{"formula": "ordered ZnTe0.75S0.25", "sg": "P-43m", "xc": "r2SCAN", "electronic permittivity by r2SCAN": 7.31}
{"formula": "h-LiBH4", "xc": "r2SCAN", "electronic permittivity by r2SCAN": 2.36}
{"formula": "Ca3AsHCl2", "sg": "P4/mmm", "xc": "r2SCAN", "electronic permittivity by r2SCAN": 4.13}
{"formula": "PbLu2O4", "sg": "Pnma", "xc": "r2SCAN", "electronic permittivity by r2SCAN": 5.20}
{"formula": "TlCl", "sg": "Pm-3m", "xc": "r2SCAN", "electronic permittivity by r2SCAN": 4.93, "measured": "electronic permittivity 5.1 (CsCl type, infrared reflectivity oscillator fit)"}
{"formula": "SrO", "sg": "P6_3/mmc", "xc": "r2SCAN", "electronic permittivity by r2SCAN": 3.57, "measured": "SrO (Fm-3m): electronic permittivity 3.3 (square of refractive index)"}
{"formula": "CaSO4", "sg": "P6_222", "xc": "r2SCAN", "electronic permittivity by r2SCAN": 2.34, "measured": "CaSO4 (anhydrite, Cmcm): electronic permittivity 2.5 (polycrystal, optical frequencies)"}
{"formula": "SiB2O5", "sg": "I-4", "xc": "r2SCAN", "electronic permittivity by r2SCAN": 1.58}
{"formula": "Rb2BeF4", "sg": "Pnma", "xc": "r2SCAN", "electronic permittivity by r2SCAN": 2.00}
{"formula": "CsHSO4", "sg": "P1", "xc": "r2SCAN", "electronic permittivity by r2SCAN": 2.20}